* LaPd2Al2 (I4/mmm): r2SCAN meta-GGA average volume of lanthanum atoms by Bader partitioning 22.5 Å^3, average volume of palladium atoms by Bader partitioning 26.0 Å^3, average volume of aluminum atoms by Bader partitioning 12.8 Å^3